Formula; Symmetry; Method; First-neighbor distance r(Cr–N) [Å]; First-neighbor distance r(W–N) [Å]; First-neighbor distance r(K–N) [Å]
K2CrWN4; P1; r²SCAN; 1.81; 1.86; 2.87